{"formula": "Ca2Ni15Al2", "sg": "#166", "xc": "DFT (r2SCAN)", "nearest neighbours (Ni–Ni) [Å]": 2.37, "nearest neighbours (Ni–Al) [Å]": 2.50, "nearest neighbours (Ca–Ni) [Å]": 2.94}
{"formula": "CaZrAl4", "sg": "#216", "xc": "DFT (r2SCAN)", "nearest neighbours (Al–Al) [Å]": 2.71, "nearest neighbours (Zr–Al) [Å]": 3.19, "nearest neighbours (Ca–Al) [Å]": 3.20}
{"formula": "Rb3YTa2O8", "sg": "#164", "xc": "DFT (r2SCAN)", "nearest neighbours (Ta–O) [Å]": 1.80, "nearest neighbours (Y–O) [Å]": 2.27, "nearest neighbours (Rb–O) [Å]": 2.64}
{"formula": "Sr2Rh3ZnSb4", "sg": "#115", "xc": "DFT (r2SCAN)", "nearest neighbours (Rh–Sb) [Å]": 2.62, "nearest neighbours (Zn–Sb) [Å]": 2.72, "nearest neighbours (Sr–Sb) [Å]": 3.47}
{"formula": "Sc4NBr3Cl2", "sg": "#12", "xc": "DFT (r2SCAN)", "nearest neighbours (Sc–N) [Å]": 2.14, "nearest neighbours (Sc–Cl) [Å]": 2.55, "nearest neighbours (Sc–Br) [Å]": 2.71}
{"formula": "Zr4AgIn3", "sg": "#139", "xc": "DFT (r2SCAN)", "nearest neighbours (Zr–Ag) [Å]": 3.08, "nearest neighbours (Zr–In) [Å]": 3.08}
{"formula": "Ba2Pt6ZnSn", "sg": "#12", "xc": "DFT (r2SCAN)", "nearest neighbours (Pt–Zn) [Å]": 2.57, "nearest neighbours (Pt–Sn) [Å]": 2.63, "nearest neighbours (Ba–Pt) [Å]": 3.28}
{"formula": "TiCr3Al2C2", "sg": "#156", "xc": "DFT (r2SCAN)", "nearest neighbours (Cr–C) [Å]": 1.98, "nearest neighbours (Ti–C) [Å]": 2.08, "nearest neighbours (Cr–Al) [Å]": 2.66}
{"formula": "C16H26N2S2", "sg": "P-1", "xc": "r2SCAN+rVV10", "nearest neighbours (C–H) [Å]": 1.09, "nearest neighbours (C–C) [Å]": 1.37, "nearest neighbours (C–N) [Å]": 1.42, "nearest neighbours (C–S) [Å]": 1.73}
{"formula": "BaFe2Nb2(PO4)6", "sg": "R3", "xc": "r2SCAN+U", "nearest neighbours (P–O) [Å]": 1.50, "nearest neighbours (Fe–O) [Å]": 1.92, "nearest neighbours (Nb–O) [Å]": 1.94, "nearest neighbours (Ba–O) [Å]": 2.66}
{"formula": "YNiP2", "sg": "#129", "xc": "DFT (r2SCAN)", "nearest neighbours (Ni–P) [Å]": 2.24, "nearest neighbours (P–P) [Å]": 2.64, "nearest neighbours (Y–P) [Å]": 2.89}
{"formula": "Ba3Al3As5", "sg": "#167", "xc": "r2SCAN+rVV10", "nearest neighbours (Al–As) [Å]": 2.41, "nearest neighbours (Ba–As) [Å]": 3.21}